[PBEsol] Al4PBiSb2 (space group P-4m2): bulk modulus B = 57 GPa
[PBEsol] CdHgZn2S4 (space group R3m): average volume per atom = 22.0 Å³ per atom